DFT results

La2PdGa10 (I4/mmm)
functional: PET-OMat-S (machine-learned potential)
bulk elastic modulus: 66 GPa

BiSb3O2S4 (Cm)
functional: HSE06
median optical transition energy E_med: 4.430 eV

SrLaGaO4 (strontium lanthanum gallate) (I4mm), (1 0 0) slab, t_film = 3.8 Å
functional: HSE12
remark: doubtful: it includes the strain energy of another functional's geometry
surface energy σ: 0.95 J/m²

FePdSb4 (P21/c), (0 0 1) slab, t_film = 6.4 Å
functional: r2SCAN
magnetization M: 0.35 μB per atom

pyrite-type platinum pernitride, substitutional bromine on the platinum site, 1 in every 8 substituted
functional: HSE06
calculated largest energy gap near the Fermi level: 0.338 eV
calculated energy gap between occupied and unoccupied states: 0.000 eV

Mn6FeCo5 (Immm), (0 0 1) slab, t_film = 5.9 Å
functional: HSE06
magnetization M: 2.93 μB per atom

SrRuCoO6 (P312), neutral strontium self-interstitial, cell size N_atoms = 27
functional: HSE03
remark: doubtful
calculated largest energy gap near the Fermi level: 1.520 eV
calculated energy gap between occupied and unoccupied states: 1.520 eV
net spin magnetic moment per cell: 3 Bohr magnetons
maximum spin magnetic moment on a single atom: 2.037 Bohr magnetons

WCoNi2Si5 (P3m1)
functional: vdW-DF-cx
calculated energy band gap: 0.00 eV